Computed values

Compound & Case & Method & Relative energy of the zinc-blende form by the RPA [meV per atom] & Absolute RPA energy difference from the zinc-blende form [meV per atom] \\
\hline
cubic LiI & type: zinc blende & the RPA on a second structure type (on r2SCAN's orbitals) & -12 & 12 \\